Compound & Symmetry & Theory & Result \\
\hline
Y2Au5Si3 & Cmc21 & r2SCAN meta-GGA & average Y Bader charge 1.79 e; average Au Bader charge -0.90 e; average Si Bader charge 0.31 e \\
Li4Mo5O17 & P-1 & r2SCAN meta-GGA & average Li Bader charge 0.92 e; average Mo Bader charge 2.80 e; average O Bader charge -1.04 e \\
BaPdAuGa2 & P4/nmm & r2SCAN meta-GGA & average Ba Bader charge 1.28 e; average Pd Bader charge -0.94 e; average Au Bader charge -0.82 e; average Ga Bader charge 0.24 e \\
Zn3Se2S & Cc & r2SCAN meta-GGA & average Zn Bader charge 0.88 e; average Se Bader charge -0.84 e; average S Bader charge -0.96 e \\
Zr2Pt2InBi & I-42d & r2SCAN meta-GGA & average Zr Bader charge 1.73 e; average Pt Bader charge -1.82 e; average In Bader charge 0.26 e; average Bi Bader charge -0.09 e \\
Sr2NiGe3 & Pmm2 & r2SCAN meta-GGA & average Sr Bader charge 1.38 e; average Ni Bader charge -0.59 e; average Ge Bader charge -0.73 e \\
Rb2PuBr6 & P2_1/c & r²SCAN+U & average Rb Bader charge 0.87 e; average Pu Bader charge 2.09 e; average Br Bader charge -0.64 e \\
SrTm2O4 & Pnma & r2SCAN meta-GGA & average Sr Bader charge 1.57 e; average Tm Bader charge 2.15 e; average O Bader charge -1.47 e \\
K3CeY3Te8 & R-3m & r²SCAN+rVV10 & average K Bader charge 0.80 e; average Ce Bader charge 1.71 e; average Y Bader charge 1.87 e; average Te Bader charge -1.22 e \\
Ti3B4 & Immm & r2SCAN meta-GGA & average Ti Bader charge 1.39 e; average B Bader charge -1.04 e \\
Ag4SF4 & C2/m & r2SCAN meta-GGA & average Ag Bader charge 0.84 e; average S Bader charge -0.44 e; average F Bader charge -0.73 e \\
La2Rh4In3 & Cmce & r2SCAN meta-GGA & average La Bader charge 1.41 e; average Rh Bader charge -0.90 e; average In Bader charge 0.26 e \\